Computed values

- AgAsClNi in R3m: r²SCAN density of electronic states g(E) within roughly 0.2 eV on either side of the Fermi level 0.663 states/eV per atom, average Fermi velocity 2.798 10⁵ m/s